DFT results

Formula & Space group & Functional & Energy of formation [eV/atom] \\
\hline
ordered In$_{0.4}$Ga$_{0.2}$Al$_{0.4}$P$_{0.6}$Sb$_{0.4}$ & Cm & DFT (PBEsol) & -0.2 \\
YPt$_6$B$_2$ & P6/mmm & optB86b-vdW & -0.7 \\
Bi2AlGaO6 & Cm & DFT (PBEsol) & -1.9 \\
K$_3$HF$_2$ & P$\bar{3}$m1 & DFT (PBEsol) & -1.9 \\